SiH2(NEt2)2 adsorbed on α-cristobalite SiO2(101) with 4.9 single silanols per nm², coverage 0.61 × 10¹⁴ cm⁻², molecular state / rev-vdW-DF2//r2SCAN+rVV10 (remark: the same calculation in r2SCAN+rVV10 missed its lab check) / adsorption energy (negative if bound) -0.94 eV